Calculated properties

Hf2Zn (No. 139) was studied in DFT-r2SCAN, where its density of states N(E) averaged over approximately EF ± 0.2 eV equals 0.645 states/eV per atom and its mean Fermi speed equals 4.321 10⁵ m/s.
1T-RhTe2 (No. 164) was studied in DFT-PBEsol, where its density of states N(E) averaged over approximately EF ± 0.2 eV equals 0.533 states/eV per atom and its mean Fermi speed equals 6.608 10⁵ m/s.
Within DFT-PBEsol, ordered GdSe0.5Te0.5 (No. 166) is found to have a density of states N(E) averaged over approximately EF ± 0.2 eV of 0.949 states/eV per atom, a mean Fermi speed of 2.061 10⁵ m/s and a maximum spin magnetic moment on a single atom of 6.717 μ_B.
hcp Tc (P63/mmc) (+2.4% uniaxial strain along [1-100], other dimensions held) was studied in WC+SOC, where its density of states N(E) averaged over approximately EF ± 0.2 eV equals 1.022 states/eV per atom and its mean Fermi speed equals 4.832 10⁵ m/s.
Within DFT-r2SCAN, Co2TiAl4 (No. 8) is found to have a density of states N(E) averaged over approximately EF ± 0.2 eV of 0.553 states/eV per atom.
Cu2CdSnO4 (P-3m1) (+1% biaxial strain in the (10-10) plane) was studied in DFT-PBEsol (remark: doubtful), where its density of states N(E) averaged over approximately EF ± 0.2 eV equals 0.431 states/eV per atom and its strain energy equals 1.619 meV/atom.
VAsI (P-6m2) was studied in optB88-vdW, where its density of states N(E) averaged over approximately EF ± 0.2 eV equals 0.601 states/eV per atom, its electron spin polarization in an energy window around EF equals 97.20 % and its maximum spin magnetic moment on a single atom equals 2.955 μ_B.
Within rVV10, CuZnO2 (No. 11) is found to have a density of states N(E) averaged over approximately EF ± 0.2 eV of 0.226 states/eV per atom.
Co3Pd (No. 187) (on the lattice of Co3Cu) was studied in DFT-PBE, where its density of states N(E) averaged over approximately EF ± 0.2 eV equals 0.950 states/eV per atom, its mean Fermi speed equals 3.174 10⁵ m/s, its electron spin polarization in an energy window around EF equals -64.64 %, its maximum spin magnetic moment on a single atom equals 1.691 μ_B, its direction-averaged Drude plasma frequency equals 6.170 eV and its free-carrier plasma energy in the ab plane equals 6.558 eV.
RuCoNiSi6 (I4mm) (at 3 GPa) was studied in DFT-r2SCAN, where its density of states N(E) averaged over approximately EF ± 0.2 eV equals 0.314 states/eV per atom.
Within DFT-PBE, B2 ScAg is found to have a density of states N(E) averaged over approximately EF ± 0.2 eV of 0.871 states/eV per atom and a mean Fermi speed of 4.268 10⁵ m/s.
Within SCAN, TiN (on the lattice of InN) is found to have a density of states N(E) averaged over approximately EF ± 0.2 eV of 0.634 states/eV per atom and a mean Fermi speed of 5.149 10⁵ m/s.
Within PBE+D3(BJ), SbTaP2I2 (P-6m2) is found to have a density of states N(E) averaged over approximately EF ± 0.2 eV of 0.458 states/eV per atom.
Cu3Al (No. 123) was studied in DFT-PBEsol, where its density of states N(E) averaged over approximately EF ± 0.2 eV equals 0.299 states/eV per atom and its mean Fermi speed equals 10.18 10⁵ m/s.
ordered Ta0.6Nb0.4C (No. 166) (+0.5% biaxial strain in the (0001) plane) was studied in DFT-r2SCAN, where its density of states N(E) averaged over approximately EF ± 0.2 eV equals 0.339 states/eV per atom, its strain energy equals 1.049 meV/atom and its average in-plane stress (tensile positive) equals 3.135 GPa.
Within DFT-PBEsol, Ga2PSb (R-3m) (on the lattice of In2PSb) is found to have a density of states N(E) averaged over approximately EF ± 0.2 eV of 0.522 states/eV per atom and a mean Fermi speed of 8.035 10⁵ m/s.
Ti2TaVSi4 (No. 25) (+1% biaxial strain in the (001) plane) was studied in vdW-DF-cx, where its density of states N(E) averaged over approximately EF ± 0.2 eV equals 0.501 states/eV per atom.
Within DFT-PBE, MgCrO3 (No. 221) (on the lattice of MgVO3) is found to have a density of states N(E) averaged over approximately EF ± 0.2 eV of 0.736 states/eV per atom, an electron spin polarization in an energy window around EF of 99.88 % and a maximum spin magnetic moment on a single atom of 1.780 μ_B.
Within RPBE, Fe2CoNiB2 (No. 42) (+2.25% biaxial strain in the (001) plane, other dimensions held) is found to have a density of states N(E) averaged over approximately EF ± 0.2 eV of 0.933 states/eV per atom, an electron spin polarization in an energy window around EF of -38.05 % and a maximum spin magnetic moment on a single atom of 1.849 μ_B.
Within WC, L12-ordered CuAu3 (on the lattice of LiAu3) (remark: doubtful) is found to have a density of states N(E) averaged over approximately EF ± 0.2 eV of 0.252 states/eV per atom and a mean Fermi speed of 9.322 10⁵ m/s.
BaNi2GeIn (I4mm) was studied in WC, where its density of states N(E) averaged over approximately EF ± 0.2 eV equals 0.570 states/eV per atom.
Bi2RuFeO6 (No. 146) (-2% biaxial strain in the (11-20) plane) was studied in DFT-PBEsol (remark: doubtful), where its density of states N(E) averaged over approximately EF ± 0.2 eV equals 0.630 states/eV per atom and its electron spin polarization in an energy window around EF equals 19.88 %.
MoPt (No. 123) (on the lattice of CoPt) was studied in WC, where its density of states N(E) averaged over approximately EF ± 0.2 eV equals 1.089 states/eV per atom and its mean Fermi speed equals 4.292 10⁵ m/s.
Within DFT-r2SCAN, Ni6TlAlN2 (No. 123) (+1.5% biaxial strain in the (001) plane) is found to have a density of states N(E) averaged over approximately EF ± 0.2 eV of 0.464 states/eV per atom, a strain energy of 4.606 meV/atom and an average in-plane stress (tensile positive) of 4.405 GPa.